DFT results

LAK on r²SCAN geometries gives an In atom (neighbours O at 2.08, 2.12, 2.12, 2.17 and 2.33 Å; nearest metal In at 3.18 Å; 2.23 Å from the defect) at an O vacancy with one H 3.7 Å away (charge 0; as H on metal; the missing O was bonded to 3 Ga; the metals nearest to the vacant site are Ga at 1.7 Å, In at 2.2 Å, In at 2.3 Å, In at 3.0 Å and Ga at 3.4 Å) in non-crystalline In-Ga oxide of metal composition In:Ga = 1:2 (remark: not checked against measurements; a learned potential made the glass; the isotropic part lacks core polarization; this form is never the stable one in HSE06) an isotropic part of the ¹¹⁵In hyperfine tensor of 289 MHz, a smallest-magnitude principal value of the ¹¹⁵In hyperfine tensor of 267 MHz, an intermediate-magnitude principal value of the ¹¹⁵In hyperfine tensor of 270 MHz and a ¹¹⁵In A-tensor principal value (largest by absolute value) of 331 MHz.
HSE06 on r²SCAN geometries predicts that an O atom (bonded to 3 In and 1 Zn; 3.95 Å from the defect) at interstitial H (charge +1; as a hydroxyl; nearest metals Zn at 2.5 Å, Zn at 2.5 Å, Zn at 2.7 Å, Zn at 2.7 Å and In at 2.8 Å) in non-crystalline In-Zn oxide of metal composition In:Zn = 1:2 (remark: such values missed their lab check; a learned potential made the glass; the sign means little, as η is near 1) has a ¹⁷O quadrupolar coupling constant C_Q of 2.46 MHz.
r²SCAN+rVV10 predicts that an F atom (bonded to 2 In of the surface; F-surface In 2.21 to 2.30 Å) of reacted NF3 (split into NO (with O from the slab, on O) and 3 × F (on In)) on uncovered (111) face of In₂O₃ in its bixbyite form (coverage 0.56 per nm²) (remark: other products may be lower) has a perpendicular height above the outermost heavy atom of the adsorbate-free substrate of 0.1 Å.
r²SCAN predicts that an O atom (bonded to 2 In and 1 Ga at 1.81 to 2.17 Å) in amorphous In-Ga oxide (In:Ga = 1:1) (defect-free, quenched sample 6) (remark: such values missed their lab check; a learned potential made the glass) has a ¹⁷O quadrupolar coupling constant C_Q of 4.66 MHz and a η (EFG) of 0.71.
HSE06 gives interstitial H in amorphous In-Al-Zn oxide (In:Al:Zn = 3:1:2) (mean over samples, Fermi level at the conduction band minimum, against ½H2) (remark: a learned potential made the glass; not checked against measurements) a formation energy of the most favorable site in the +1 charge state of -1.12 eV and a defect formation energy at the lowest-energy site (q = -1, only the hydride counted for q = -1) of 0.75 eV.
r²SCAN molecular dynamics predicts that one impact of a neutral 35 eV Ar atom on initially bare Si(100), with buckled dimers (p(2×2)), after adding 13.5 F per nm² (incident along the normal, aimed at a point 0.1 Å from the highest Si atom, on a line that passes 1.30 Å from F 0.8 Å above the top and 1.50 Å from F 0.6 Å above the top, slab at 0 K, depths below the host's highest atom, negative above it) (remark: one trajectory, not a mean) has a kinetic energy (KE) of the substrate atoms at a simulation time of 53 fs of 19.08 eV, a kinetic energy (KE) of the substrate atoms at a simulation time of 73.4 fs of 13.04 eV, a kinetic energy (KE) of the substrate atoms at a simulation time of 92.7 fs of 11.46 eV, a kinetic energy (KE) of the substrate atoms at a simulation time of 111.5 fs of 9.70 eV, a kinetic energy (KE) of the substrate atoms at a simulation time of 153.7 fs of 8.03 eV and a kinetic energy (KE) of the substrate atoms at a simulation time of 403 fs of 7.78 eV.
r²SCAN+rVV10 gives an O vacancy near the interface of a SiO₂ layer on the polar faces of Al₀.₂₅Ga₀.₇₅N (5.9 Å into the amorphous SiO2 from interface 1, the metal face, (0001), of Al0.25Ga0.75N against SiO2, total charge 0, reaction: among the atoms of Si-Si + a free H atom, a step that forms Si-H) (remark: one path at one site in one model; the start was held apart, and is no minimum; not checked against measurements) an initial-state energy relative to the neutral site and a free H atom of -0.13 eV.
r²SCAN predicts that an ordered alloy with S on 1 of 8 N sites in TiN in Fm-3m (neutral Ti8N7S cell of symmetry Fm-3m, in tension along [100], other stresses relaxed) has a bond distance r_Ti–S (bond with the largest elongation, ε_tensile = 0%) of 2.351 Å, a bond distance r_Ti–S (bond with the largest elongation, ε_tensile = 1%) of 2.377 Å, a bond distance r_Ti–S (bond with the largest elongation, ε_tensile = 2.5%) of 2.417 Å, a bond distance r_Ti–S (bond with the largest elongation, ε_tensile = 5%) of 2.484 Å, a bond distance r_Ti–S (bond with the largest elongation, ε_tensile = 7.5%) of 2.551 Å and a bond distance r_Ti–S (bond with the largest elongation, ε_tensile = 10%) of 2.616 Å.
r²SCAN+rVV10//rev-vdW-DF2 gives SiH₃SiH₂SiH₂ on amidinate-precovered (1.3 iPr-amd nm⁻²) Si-terminated CoSi₂(111) (1.49 nm² cell, iPr-amd: N,N'-diisopropylacetamidinate) (remark: the same calculation in rev-vdW-DF2 missed its lab check on clean surfaces) a formation energy w.r.t. SiH₄(g) + H₂(g) of -1.07 eV.
rev-vdW-DF2 gives OOH adsorbed on the (111) face of iridium with an existing adlayer of 1.9 EtCp/nm² (1.61 nm² cell) (remark: an adsorbed state may be short-lived) a net QTAIM charge on the adsorbate of -0.50 e, an adsorbate-induced work function change of 0.22 eV and a highest-frequency harmonic mode of the adsorbate of 3085 1/cm.
BEEF-vdW on rescaled rev-vdW-DF2 geometries gives subsurface interstitial B under the Rh(100) surface (1.7 B atoms/nm², most stable site 2.15 to 4.3 Å deep) (remark: the same calculation in rev-vdW-DF2 missed its lab check on pure metals) an absorption energy of B relative to BH₃(g) − 3/2 H₂(g) (negative = exothermic) of -1.17 eV and a relative energy vs. surface B of 0.87 eV.
harmonic transition-state theory on optB88-vdW//rev-vdW-DF2 predicts that the reaction COH* → CO* + H* on Al-terminated D023-ZrAl3(110) (remark: the same calculation in rev-vdW-DF2 missed its lab check on barriers) has a log10(kf/s⁻¹) at 200 °C of 9.3, a log10(kf/s⁻¹) at 300 °C of 10.0, a log10(kf/s⁻¹) at 400 °C of 10.5 and a log10(k_rev/s⁻¹) at 300 °C, per site at unit coverages of -0.3.
HSE06-D3(BJ)//r²SCAN+rVV10 with a ωB97M-V cluster correction gives the reaction O-H* + Al(OMe)3 → O-Al(OMe)2* + MeOH (first ligand exchange) on (101) surface of α-cristobalite SiO₂ with 4.9 Q³ silanols per nm² (1.63 nm² cell) (remark: r2SCAN+rVV10 missed its lab check on barriers) a barrier height ΔE‡ referenced to the adsorbed reactant state of 0.40 eV, a TS energy relative to isolated reactants of -1.50 eV, a reverse activation energy relative to the adsorbed products of 1.16 eV and an overall energy barrier including desorption (largest rise from any state to a subsequent one) of 1.07 eV.
HSE06 gives La on Zr's site next to interstitial H in monoclinic ZrO2 in P21/c (charge -1, spin 1/2, about C1 symmetry, nucleus: Zr with 7 O at 2.06 to 2.28 Å, 3.58 Å from the atom with the most spin) (remark: this charge is never the stable one) a N↑ − N↓ in the atom's Voronoi cell of 0.013 electrons, an integrated s spin density inside the atomic PAW sphere of 0.003 electrons and an integrated d spin density inside the atomic PAW sphere of 0.010 electrons.
optB88-vdW//rev-vdW-DF2 gives Al(CH3)2 adsorbed on Al/Rh-terminated RhAl(110) precovered with 9.9 Al per nm² (1.01 nm² cell) (remark: the same calculation in rev-vdW-DF2 missed its lab check on clean surfaces) a reaction energy of formation from solid aluminum, gaseous CH₄ and gaseous H₂ of 0.19 eV and a ΔE_ads relative to the clean surface (positive = weaker adsorption) of 0.39 eV.
HSE06 gives the C_O–S_O center in monoclinic hafnium(IV) oxide (charge +1, spin 1/2, on the O site with 3 Hf at a mean 2.08 Å and the O site with 3 Hf at a mean 2.08 Å, about C1 symmetry, nucleus: O with 3 Hf at 2.04 to 2.16 Å, 3.93 Å from the atom with the most spin) a ¹⁷O A-tensor eigenvalue of smallest magnitude of -2.55 MHz, an oxygen-17 hyperfine interaction tensor eigenvalue with the middle absolute value of -2.65 MHz, a largest-magnitude principal value of the ¹⁷O hyperfine tensor of -12.6 MHz and a core correction A1c to the ¹⁷O Fermi-contact hyperfine coupling of 2.71 MHz.
PW6B95-D3(BJ)//ωB97X-D3(BJ) predicts that the reactant-side complex (gas-phase protolysis, Hf(NH₂)₃Cl + NH₃ → Hf(NH₂)₄ + HCl) (singlet) (remark: not checked against measurements) has a 298 K enthalpy referenced to the isolated reactants of -60.5 kJ/mol.
r²SCAN predicts that the point defect Re_Ru in ruthenium monosilicide in Pm3̄m, cubic (rich limits set by the pure elements or spontaneous vacancies, ignoring other compounds) (remark: not checked against measurements) has a defect formation energy of dissolved Re, Ru-rich chemical potentials, bulk Re reference of -0.35 eV and a defect formation energy of dissolved Re, Si-rich chemical potentials, bulk Re reference of -0.62 eV.
TASK on r²SCAN+rVV10 geometries gives 2H-MoTe2 (P63/mmc) with Os on 4.17% of the Mo sites (5.4×10²⁰ cm⁻³) (bulk layered crystal, periodic array of neutral dopants, at the undoped r2SCAN+rVV10 lattice, site symmetry mm2, no spin-orbit coupling) (remark: not checked against measurements) a calculated VBM-referenced mean energy of the in-gap impurity band (IB) of 0.42 eV, a calculated low-energy edge of the impurity band in the forbidden gap, measured from the VB top of 0.30 eV, a calculated high-energy edge of the impurity band in the forbidden gap, measured from the top of the valence band of 0.49 eV, an occupancy of the in-gap impurity band of 100 %, an Os contribution to the impurity band in the band gap of 16 % and a contribution from the neighbours of Os to the impurity band in the band gap of 8 %.
rev-vdW-DF2 gives an ordered monolayer of the carboxylic acid C5H10O2 (R-COOH → RCOO* + ½ H2, R = butyl) on clean Ru(101̄0) (3.49 molecules per nm², 2 per cell) (remark: this kind of calculation missed its lab check) a monolayer thickness (top atom of the uncoated surface to top atom of the molecules, excluding H) of 5.4 Å.
PBE0-D3(BJ) on r²SCAN+rVV10 geometries gives one NO molecule in a-As₂Se₃ (at one cell's bottleneck, centred 2.4 Å from the nearest atom of the undisturbed glass, closest contact N to Se 2.61 Å) (remark: not checked against measurements; a learned potential made the glass; the search can miss sites where the gas takes an electron or reacts) a percolation barrier for permeation through the glass, measured from the free gas of 0.61 eV and an activation energy for diffusion, from the most stable site to the top of the easiest path through the glass of 0.77 eV.
LC-ωPBE-D3(BJ)/SMD//B3LYP-D4 gives Si–N bond cleavage by aqueous OH⁻ in the silicon nitride cluster model SiF₃-N(SiH₃)₂ (2 further explicit waters, etchant at 1 mol/L, associative path) (remark: this method missed its lab check; the change with temperature is unreliable; ωB97M-V's Si-N barriers are far below those from measured etch rates) a per-bond log10 TST rate (rate in s⁻¹) for 1 M etchant at T = 80 °C of 1.7.
ωB97M-V/SMD//B3LYP-D4 gives Si(OSiH₃)₂F–OSiH₃ + H2O (aqueous Si–O cleavage, SiO₂ cluster model) (3 further explicit waters, in pure water, associative path) (remark: this method missed its lab check) a ΔG of adduct intermediate IM4 with respect to the separate reactants at 25 °C of 51.3 kJ/mol.
rev-vdW-DF2 predicts that SiH3SiHSiH3 adsorbed on Si-terminated IrSi(011) (axes b < a < c) precovered with 2.5 CH2CHCH2 per nm² (1.57 nm² cell) (remark: the layer rearranges into a higher form than its reference, and a lower one may exist; an adsorbate has partly split) has a net QTAIM charge on the adsorbate of 0.57 e, an adsorbate-induced work function change of 0.01 eV and a highest-frequency harmonic mode of the adsorbate of 2141 1/cm.